According to r²SCAN, a neutral Pt vacancy (next to 1 Ni, 8 Pt and 3 Zn) in Pt6NiZn2 (Fmmm) (27-atom cell, from the pure elements) has a defect formation energy of 1.35 eV.

According to PBEsol+DMFT, a neutral N vacancy defect (Vac_N) in Ti6N2O (P-31m) (27-atom host supercell) has a largest lasting moment of a d shell in the paramagnet of 0.108 μB and a largest instantaneous moment of a d shell of 1.592 μB.

At the HISS level, a neutral Si vacancy (site 7 of 11) in Ge4Si11C (Cm) (32-atom cell) shows a density of states within about 0.4 eV of the Fermi level of 0.092 states/eV per atom.

According to HSE, CsAgSnCl6 (P312) has a calculated widest gap near the Fermi level of 3.501 eV and a calculated gap between filled and empty levels of 3.501 eV.

At the TPSS level, NbVO4 (Cmcm) shows a net moment of 0.33 μB/atom.

According to GGA-PBEsol, ScGaAl (Pnma) has a volume of 17.7 Å³/atom.

According to WC, a substitutional As impurity at the O site (As_O) in a sheet of GeO (25% As substitution) (remark: doubtful) has a work function of 3.99 eV.

At the PBEsol+SOC level, a sheet of Mg2MnCl6 shows a largest spin moment on one atom of 4.435 μB and a largest orbital moment on one atom, in size of 0.003 μB.

At the PBEsol+D3(BJ) level, the (0001) surface plane of α-quartz SiO2 (P3221) (7.3 Å thick layer) (remark: doubtful: it includes the strain energy of another functional's geometry) shows a surface energy of 2.51 J/m2. When SiO2 (quartz, P3121) is measured, the mean surface energy is 0.78 J/m² (powder).

According to GGA-PBEsol, NaLiMnIBr3 (P1) has a longitudinal speed of sound in a polycrystal of 1.669 km/s, a transverse speed of sound in a polycrystal of 0.831 km/s and an elastic Debye temperature of 87.02 K.

At the r²SCAN level, the (010) surface plane of Ba2PtPd (P21/m) (9.2 Å thick layer) shows a mean distance to the nearest neighbour of 2.959 Å, a distance between the film's outermost nuclei of 7.212 Å and a shortest distance between two atoms of 2.748 Å.

According to HSE, a substitutional Mg impurity at the Bi site (Mg_Bi) (site 1 of 2) in Ge2Bi2Te5 (R3m) (12.5% Mg substitution) has a calculated widest gap near the Fermi level of 0.606 eV and a calculated gap between filled and empty levels of 0.000 eV.

At the optB88-vdW level, the (010) surface plane of HgZn2O3 (Fdd2) (10.2 Å thick layer) shows an electron affinity of 4.54 eV.

At the r²SCAN level, a neutral native As interstitial (As_i) in La2Co4Ge3As (P4mm) (30-atom supercell, elemental reference states) shows a defect formation energy of 2.69 eV.

According to r²SCAN, the (010) surface of VCr5 (Cmmm) (6.0 Å film) has a surface energy of 3.67 J/m2.

According to EAM (force field), Pt2Au3 (R-3m) has a volume of 17.4 Å³/atom.

According to rVV10, Mg2VI6 (C2/m) has an energy of formation of -1.20 eV/atom.

According to AM05, Ba2YInAg2S2Se4 (C2/m) has a mean electron mass of 0.18 m_e.

At the GGA-PBEsol level, a substitutional Sn impurity at the Ga site (Sn_Ga) (site 3 of 3) in Ca2Cu3ZnGa4 (P-4m2) (substituted fraction x = 1/16) shows a density of states within about 0.4 eV of the Fermi level of 0.409 states/eV per atom.

According to r²SCAN, the (100) surface plane of Sc5Fe (C2/m) (20.4 Å thick layer) has a mean distance to the nearest neighbour of 2.752 Å, a distance between the film's outermost nuclei of 18.61 Å and a shortest distance between two atoms of 2.605 Å.

According to GGA-PBEsol, SrSnTeO6 (P312) has an elastic Debye temperature of 392.5 K.

According to HSE, Co3Ga4 (R-3m) (remark: doubtful: it includes the strain energy of another functional's geometry) has an energy of formation of -0.03 eV/atom.

According to HSE, a substitutional Ag impurity at the Hg site (Ag_Hg) (site 2 of 3) in Hg3Zn2Se5 (Cm) (substituted fraction x = 1/9) (remark: doubtful: it includes the strain energy of another functional's geometry) has a substitution energy of 0.80 eV.

At the optPBE-vdW level, TaMoS4 (Pmma) shows a density of states within about 0.4 eV of the Fermi level of 0.498 states/eV per atom.

At the PBEsol+SOC level, a neutral H interstitial (H_i) in AgCo2GaF8 (Cmmm) (24-atom host supercell) (remark: not the ground state) shows a net spin moment of the cell of 10.99 μB, a largest spin moment on one atom of 2.507 μB and a largest orbital moment on one atom, in size of 0.241 μB.

According to GGA-PBEsol, a thin film exposing the (100) face of NbMo2Al8 (roughly 14 angstroms thick, using the ordered phase's crystallographic axes, outermost aluminum atoms replaced by copper) has a density of states within about 0.2 eV of the Fermi level of 0.454 states/eV per atom.

According to MACE-MPA-0 (machine-learned potential), a substitutional Cl impurity at the Se site (Cl_Se) in a sheet of PtSSe (substituted fraction x = 1/12) has a substitution energy of 0.12 eV.

According to r²SCAN, a neutral Zr vacancy (site 2 of 2) in Zr4InC2Se (P-6m2) (32-atom cell) has a mean outward shift of the defect site's first shell of neighbours of 0.141 Å and a largest shift of a host atom of 0.142 Å.

According to GGA-PBEsol, FeCoPt5Ni3 (Cm) has an energy of formation of -0.13 eV/atom.

At the PET-OMAD-S (machine-learned potential) level, Zr4C2N (Cmmm) shows a volume of 14.2 Å³/atom.

At the HSE06+D3(BJ) level, InGa5Te4S2 (Cm) shows a mean electron mass of 0.37 m_e.

According to v2-sregTM, a thin film exposing the (100) face of Au3SbBi2 (~14 Å thick ({11-20} of the parent hexagonal lattice), outermost Bi replaced by Pb) has a work function of 4.03 eV.